Calculated properties

Within PET-OMat-S (machine-learned potential), HfZrAs4 (hafnium zirconium arsenide) (Pmn2_1, No. 31) is found to have a lowest optical phonon at the zone centre (negative if imaginary) of 75.25 cm⁻¹.
Sc2InAl3N6 (scandium indium aluminum nitride) (P31m, No. 157) was studied in PET-OMat-S+D3(BJ) (machine-learned potential), where its lowest optical phonon at the zone centre (negative if imaginary) equals 154.6 cm⁻¹.
Within PET-OMAD-S+D3(BJ) (machine-learned potential), SnPt2S6 (tin platinum sulfide) (C2/m, No. 12) (remark: doubtful: it relaxed to a cell whose proportions differ from the given one's by over 8%) is found to have a lowest optical phonon at the zone centre (negative if imaginary) of 59.08 cm⁻¹.
Within PBE, Hg2 S1 Se1 (P3m1, No. 156) is found to have a lowest optical phonon at the zone centre (negative if imaginary) of 22.75 cm⁻¹.
Within PET-MAD-S 1.6 (machine-learned potential), ZrTaNb2N4 (zirconium tantalum niobium nitride) (P3m1, No. 156) is found to have a lowest optical phonon at the zone centre (negative if imaginary) of 105.5 cm⁻¹.
MnCoNi2 (Pmmm) was studied in SevenNet-0 (machine-learned potential) (remark: not the ground state), where its lowest optical phonon at the zone centre (negative if imaginary) equals 95.96 cm⁻¹.
Bi1 S1 Sb1 Te2 (R3m, No. 160) was studied in PET-OMAD-S+D3(BJ) (machine-learned potential), where its lowest optical phonon at the zone centre (negative if imaginary) equals 47.60 cm⁻¹.
Within PBE+D3(BJ), Mo3 S5 Se1 (Cm, No. 8) is found to have a lowest optical phonon at the zone centre (negative if imaginary) of 163.4 cm⁻¹.
Within LDA, TaV2W3 intermetallic (Cmmm, No. 65) is found to have a lowest optical phonon at the zone centre (negative if imaginary) of 63.21 cm⁻¹.
Within LDA, Se1 Te1 Zn2 (P3m1, No. 156) is found to have a lowest optical phonon at the zone centre (negative if imaginary) of 42.30 cm⁻¹.
Within PBE+D3(BJ), BiSbSeTe2 (R3m) is found to have a lowest optical phonon at the zone centre (negative if imaginary) of 47.08 cm⁻¹.
Within PET-OMat-S (machine-learned potential), Br1 S1 W1 (F-43m, No. 216) is found to have a lowest optical phonon at the zone centre (negative if imaginary) of 90.51 cm⁻¹.
BaSrSi4 (I-4m2) was studied in PET-OMAD-S (machine-learned potential), where its lowest optical phonon at the zone centre (negative if imaginary) equals 109.5 cm⁻¹.
YSc2In2N5 (yttrium scandium indium nitride) (C2/m, No. 12) was studied in PBE, where its lowest optical phonon at the zone centre (negative if imaginary) equals 108.9 cm⁻¹.
Pb1 S1 Se1 Sn1 (R3m, No. 160) was studied in PET-OMat-S (machine-learned potential), where its lowest optical phonon at the zone centre (negative if imaginary) equals 20.73 cm⁻¹.
Cd2 Se1 Te2 Zn1 (Imm2, No. 44) was studied in Stillinger-Weber (force field), where its lowest optical phonon at the zone centre (negative if imaginary) equals 65.75 cm⁻¹.
Ti4NbN5 (titanium niobium nitride) (Immm, No. 71) was studied in PET-OMat-S (machine-learned potential), where its lowest optical phonon at the zone centre (negative if imaginary) equals 129.6 cm⁻¹.
Within MACE-MPA-0 (machine-learned potential), HfTiSi4 (hafnium titanium silicide) (F222, No. 22) is found to have a lowest optical phonon at the zone centre (negative if imaginary) of 137.5 cm⁻¹.
Within PBE, Y2ScAlN4 (R-3m) is found to have a lowest optical phonon at the zone centre (negative if imaginary) of 99.18 cm⁻¹.
Within MACE-MPA-0 (machine-learned potential), CoCuSi2 (Pmn21) is found to have a lowest optical phonon at the zone centre (negative if imaginary) of 103.3 cm⁻¹.
Within PBEsol, FePt2Ni intermetallic (Pmmm, No. 47) is found to have a lowest optical phonon at the zone centre (negative if imaginary) of 84.97 cm⁻¹.
Mg2CdZnO4 (magnesium cadmium zinc oxide) (R-3m, No. 166) was studied in SevenNet-0 (machine-learned potential), where its lowest optical phonon at the zone centre (negative if imaginary) equals 81.72 cm⁻¹.
Within PET-MAD-S 1.6+D3(BJ) (machine-learned potential), W2Se3Te (C2/m) is found to have a lowest optical phonon at the zone centre (negative if imaginary) of 16.63 cm⁻¹.
MnZnTe2 (manganese zinc telluride) (P-3m1, No. 164) was studied in MACE-MPA-0 (machine-learned potential), where its lowest optical phonon at the zone centre (negative if imaginary) equals 49.38 cm⁻¹.
TiVGe2 (titanium vanadium germanide) (Imm2, No. 44) was studied in PBEsol, where its lowest optical phonon at the zone centre (negative if imaginary) equals 120.2 cm⁻¹.
Ni3Cd2Sn2 intermetallic (C2/m, No. 12) was studied in MACE-MPA-0 (machine-learned potential), where its lowest optical phonon at the zone centre (negative if imaginary) equals 57.31 cm⁻¹.
Pt2 S1 Te1 (R3m, No. 160) was studied in LDA, where its lowest optical phonon at the zone centre (negative if imaginary) equals 107.2 cm⁻¹.
Within PET-OMat-S (machine-learned potential), C1 Hf4 N1 (Cmmm, No. 65) is found to have a lowest optical phonon at the zone centre (negative if imaginary) of 39.55 cm⁻¹.
Within PET-OMAD-S+D3(BJ) (machine-learned potential), Sb4 Se3 Te3 (Pm, No. 6) is found to have a lowest optical phonon at the zone centre (negative if imaginary) of 21.43 cm⁻¹.
Within PBE, IrPd (P4/mmm) is found to have a lowest optical phonon at the zone centre (negative if imaginary) of 150.1 cm⁻¹.
Within SevenNet-0 (machine-learned potential), Ge1 Mo1 Si3 W1 (Amm2, No. 38) is found to have a lowest optical phonon at the zone centre (negative if imaginary) of 72.74 cm⁻¹.
Ag2CuSn intermetallic (Pm, No. 6) was studied in PBEsol, where its lowest optical phonon at the zone centre (negative if imaginary) equals 57.09 cm⁻¹.